Calculated properties

| Compound | Space group | Functional | Result |
|---|---|---|---|
| BaSrPdPt | Amm2 | r²SCAN | interband ε2 (0.5 eV) 41; interband ε2 (0.75 eV) 27; interband ε2 (1 eV) 22; interband ε2 (1.25 eV) 19; interband ε2 (1.5 eV) 17; interband ε2 (2 eV) 11 |
| TiBO3 | C2/c | r²SCAN+U | mean spins with what they induce (Ti) 1 μB |
| Cs2NaBi | Cmcm, #63 | r²SCAN+rVV10 | electron density of states mass 0.16 m_e; effective density of conduction states at 300 K 1.6e+18 per cm³; distance to the next conduction band 0.81 eV; hole mass 3.0 m_e; hole density of states mass 7.8 m_e; effective density of valence states at 300 K 5.5e+20 per cm³ |
| Ba8NiAg2 | C2/m, #12 | r²SCAN+rVV10 | net magnetic moment 0.02 μB/atom |
| dibasic lead sulfate | Cmcm, #63 | r²SCAN+rVV10 | hole mass (along c) 4.1 m_e; hole mass (along b) 9.4 m_e; hole mass (along a) 16 m_e |
| Te2SO7 | Pmn21, #31 | r²SCAN+rVV10 | hole mass (along a) 1.3 m_e; hole mass (along c) 3.1 m_e; hole mass (along b) 7.5 m_e |
| Ba2SrZn3F12 | R-3m, #166 | r²SCAN+SOC | valence spin splitting 0.00 meV; valence spin splitting coefficient α 0.00 eV Å; conduction spin splitting 0.00 meV; conduction spin splitting coefficient α 0.00 eV Å |
| Sr2SnGe | P21/m | r²SCAN | interband ε2 (0.5 eV) 7.6; interband ε2 (0.75 eV) 9.7; interband ε2 (1 eV) 5.5; interband ε2 (1.25 eV) 3.5; interband ε2 (1.5 eV) 5.1; interband ε2 (2 eV) 13 |